Calculated properties

Crystal & Symmetry & System & Functional & Remark & Result \\
\hline
L12 ZrRh3 & Pm-3m & - & PBEsol & - & lowest ω_opt(Γ) (< 0 if imaginary) 158.0 cm⁻¹ \\
TaWSi2C4 & P3m1 & - & MS-PBEl & - & volume per atom 11.9 A^3/atom \\
Li3BrICl & Cc & biaxial ε∥ = -0.75%, (100) plane & r2SCAN & - & volume per atom 25.5 A^3/atom \\
LaZrPt2Ge2 & P-3m1 & - & HSE06 & - & bulk modulus K 128 GPa \\
CsRb2BiF6 & R3 & - & PBEsol+D3(BJ) & - & volume per atom 21.7 A^3/atom \\
NiAs-type titanium(II) sulfide & - & uniaxially strained by -2.4% along [1-100] & vdW-DF2 & without LO-TO splitting & highest optical phonon frequency at Γ 305 cm⁻¹ \\
CsLiZnS2 & C2/c & - & r2SCAN & - & average high-frequency dielectric constant 4.225; static refractive index n(0) averaged over directions 2.056 \\
MgHg2Zn2Se5 & I-4m2 & - & PBEsol & - & elastic tensor component C13 47.96 GPa; elastic tensor component C33 70.44 GPa; elastic tensor component C44 24.70 GPa; Poisson's ratio (Voigt–Reuss–Hill average) 0.351; polycrystalline longitudinal sound velocity 3.593 km s⁻¹; vt (polycrystal) 1.723 km s⁻¹ \\
Zr3Ti3MgSe2 & P-62m & - & PBEsol & without LO-TO splitting & highest optical phonon frequency at Γ 423 cm⁻¹ \\
SnBiTe3 & R-3 & - & SCAN+rVV10 & - & volume per atom 35.4 A^3/atom \\
Pt5Cd & P4/mmm & - & optB88-vdW & - & average DOS within approximately ±0.2 eV of the Fermi level 1.357 states/eV per atom \\
GaAlB2P4 & Amm2 & biaxial ε∥ = -2%, (001) plane & vdW-DF2 & - & theoretical band gap 0.98 eV \\
TiSiO4 & F-43m & - & HSE06 & - & formation enthalpy -3.09 eV atom⁻¹ \\
PdNi4 & I4/m & - & r2SCAN & - & magnetization M 0.67 μ_B/atom \\
Ba6InGaO10 & I-42m & (001) biaxial strain, ε∥ = +3%, ε⊥ = 0 & PBEsol & - & lowest ω_opt(Γ) (< 0 if imaginary) -81.14 cm⁻¹ \\
Zn4SSe3 & P-43m & at 4 GPa & HSE06 & - & theoretical lowest direct bandgap 2.829 eV \\